Simulation summary

According to LDA, PdCo2 (space group C2/m, No. 12) (remark: doubtful: it includes the strain energy of another functional's geometry) has a formation enthalpy of 0.17 eV/atom.